Simulation summary

At the r²SCAN+rVV10 level, wurtzite AlN with 16.7% In on the cation sublattice ((0001) film at -2% biaxial strain, one quasi-random Al40In8N48 cell, uniform polarization reversal through the layered hexagonal structure) shows a volume per cation site (at the transition state) of 20.58 Å³, a c/a ratio (at the transition state) of 1.582 and a calculated band gap (at the transition state) of 3.12 eV. According to r²SCAN+rVV10, wurtzite AlN with B on 4.17% of the cation sites ((0001) film at +1% biaxial strain, one quasi-random Al46B2N48 cell) has a volume per cation site of 20.61 Å³, a c/a ratio of 1.578, a mean internal parameter u of 0.3841 and a mean in-plane stress (positive if tensile) of 4.7 GPa.